First-principles data

PH3 adsorbed on the bare (0001) facet of Ru, 0.99 intact molecules per nm² by RPBE (remark: at best metastable, as a reacted form is lower in r2SCAN+rVV10) → shortest P(adsorbate)-Ru(surface) bond length 2.32 Å